DFT results

At the r2SCAN+rVV10 level, C7H3NO4Zn in Pna21 shows a nearest neighbours (C–H) of 1.08 Å, a nearest neighbours (C–O) of 1.25 Å, a nearest neighbours (C–N) of 1.34 Å, a nearest neighbours (C–C) of 1.38 Å and a nearest neighbours (Zn–O) of 1.98 Å.